{"compound": "HgPBr", "space_group": "Cm", "system": "-1.5% biaxial strain in the (001) plane", "method": "DFT (LDA)", "mean density of states in a window of roughly ±0.2 eV centred on E_F [states/eV per atom]": 0.180, "average electron speed at the Fermi level [10⁵ m/s]": 4.380, "energy difference ΔE with respect to the unstrained lattice [meV/atom]": 5.472, "half-trace of the in-plane stress tensor (compression negative) [GPa]": -2.231}
{"compound": "Na2BaNBr", "space_group": "P4/mmm", "system": "+3% biaxial strain in the (110) plane", "method": "PBE+D3(BJ)", "mean density of states in a window of roughly ±0.2 eV centred on E_F [states/eV per atom]": 0.276}
{"compound": "Sn2PbSi", "space_group": "R3m", "system": "+1% uniaxial strain along [0001]", "method": "DFT-r2SCAN", "mean density of states in a window of roughly ±0.2 eV centred on E_F [states/eV per atom]": 0.095, "energy difference ΔE with respect to the unstrained lattice [meV/atom]": 0.806, "uniaxial stress (tension positive) [GPa]": 0.784}
{"compound": "Mg2InN", "space_group": "Cmcm", "method": "DFT (LDA)", "mean density of states in a window of roughly ±0.2 eV centred on E_F [states/eV per atom]": 0.163}
{"compound": "SbI2", "system": "sheet", "method": "DFT-r2SCAN", "mean density of states in a window of roughly ±0.2 eV centred on E_F [states/eV per atom]": 0.514}
{"compound": "PtNiGe2", "space_group": "P21/m", "system": "+0.75% biaxial strain in the (001) plane", "method": "optB88-vdW", "mean density of states in a window of roughly ±0.2 eV centred on E_F [states/eV per atom]": 0.374, "energy difference ΔE with respect to the unstrained lattice [meV/atom]": 1.062, "half-trace of the in-plane stress tensor (compression negative) [GPa]": 1.463}
{"compound": "TaPd5", "space_group": "F-43m", "system": "at the lattice parameters of HfPd5", "method": "DFT-PBE", "mean density of states in a window of roughly ±0.2 eV centred on E_F [states/eV per atom]": 0.542}
{"compound": "WRuO4", "space_group": "Cmmm", "method": "DFT-PBE", "mean density of states in a window of roughly ±0.2 eV centred on E_F [states/eV per atom]": 0.429}